Cd2Ag4Ge2SeSTe6 [No. 6] by LDA (remark: doubtful: it includes the strain energy of another functional's geometry) → energy of mixing from Ag2CdGeSeTe3 and Ag2CdGeSTe3 in the Ama2 structure -0.625 meV/atom